Simulation summary

## Ba2HfFeO6 [Fm-3m], neutral Hf-on-Ba antisite, 30-atom cell
r²SCAN+rVV10 results
electronic DOS in a window of about ±0.4 eV centered on the Fermi energy: 0.072 states/eV per atom
spin polarization near EF: 99.01 %
net μ_spin per cell: 14 Bohr magnetons
largest local magnetic moment (spin contribution): 4.001 Bohr magnetons

## Sn2V5Ti [P-4m2, no. 115]
HSE06 hybrid DFT results
electronic DOS in a window of about ±0.4 eV centered on the Fermi energy: 0.938 states/eV per atom

## PtSeTe [C2/m, no. 12], substitutional In impurity at the Pt site (next to 6 Se), with 12.5% indium
rev-vdW-DF2 results
electronic DOS in a window of about ±0.4 eV centered on the Fermi energy: 0.311 states/eV per atom

## Sn3Ge5 [Pmm2, no. 25], neutral Sn-site vacancy (site 2 of 3), simulation box of 32 atoms
SCAN+rVV10 results
electronic DOS in a window of about ±0.4 eV centered on the Fermi energy: 0.222 states/eV per atom

## AuPd2Si4 [R-3m, no. 166], neutral antisite Si on the Au sublattice, simulation box of 28 atoms
DFT (PBEsol) results
electronic DOS in a window of about ±0.4 eV centered on the Fermi energy: 0.311 states/eV per atom

## CuPd7 [Fm-3m, no. 225], substitutional Zn impurity at the Cu site, on 1 of 4 sublattice sites
HSE03 results
remark: doubtful
electronic DOS in a window of about ±0.4 eV centered on the Fermi energy: 1.017 states/eV per atom

## Al12W [Im-3, no. 204], substitutional Rh impurity at the W site, on 1 of 4 sublattice sites
MS0 results
remark: doubtful
electronic DOS in a window of about ±0.4 eV centered on the Fermi energy: 0.275 states/eV per atom

## Bi3Pd4 [I4/mmm, no. 139], neutral interstitial C atom, simulation box of 35 atoms
r2SCAN meta-GGA results
electronic DOS in a window of about ±0.4 eV centered on the Fermi energy: 0.389 states/eV per atom

## Ti5Te4 [I4/m, no. 87]
N12 results
electronic DOS in a window of about ±0.4 eV centered on the Fermi energy: 0.819 states/eV per atom

## Y2Pd5Cu5 [Pmmm], Sr substituting for Y (18-fold site), 1 in 4
DFT (PBEsol) results
electronic DOS in a window of about ±0.4 eV centered on the Fermi energy: 0.328 states/eV per atom

## Al4PdPt3Ca2 [P-4m2, no. 115], substitutional Au impurity at the Pt site (4-fold site), on 1 of 12 sublattice sites
r²SCAN+SOC results
electronic DOS in a window of about ±0.4 eV centered on the Fermi energy: 0.455 states/eV per atom

## 4H-NbSe2 [P-6m2, no. 187], substitutional Zn impurity at the Nb site (site 1 of 3), with 25% zinc
DFT-LDA results
electronic DOS in a window of about ±0.4 eV centered on the Fermi energy: 0.628 states/eV per atom

## HgMnSe2 [P6_3/mmc, no. 194]
DFT (PBEsol) results
electronic DOS in a window of about ±0.4 eV centered on the Fermi energy: 0.436 states/eV per atom
spin polarization near EF: -27.64 %
largest local magnetic moment (spin contribution): 2.652 Bohr magnetons

## AlCu3 [P3m1, no. 156]
r²SCAN-L results
electronic DOS in a window of about ±0.4 eV centered on the Fermi energy: 0.304 states/eV per atom

## PdPtMg2 [Cmmm, no. 65], substitutional Au impurity at the Pt site, with 25% gold
BEEF-vdW results
electronic DOS in a window of about ±0.4 eV centered on the Fermi energy: 0.289 states/eV per atom

## Ga3Zr2Mg3 [Pmmm, no. 47], substitutional Cd impurity at the Mg site (site 1 of 3), on 1 of 12 sublattice sites
r2SCAN meta-GGA results
electronic DOS in a window of about ±0.4 eV centered on the Fermi energy: 0.324 states/eV per atom